First-principles data

PBE gives Ba2TiSnO6 (P4/mmm) (remark: doubtful) a computed band gap of 1.81 eV. In experiments on unstrained SnS2 (CdI2 type (C6), P-3m1), the smallest direct gap is 2.88 eV (direct transition, optical absorption). LDA gives 2H-SnS2 (P-3m1) (+1.6% biaxial strain in the (0001) plane, other dimensions held) a computed smallest direct gap of 1.148 eV.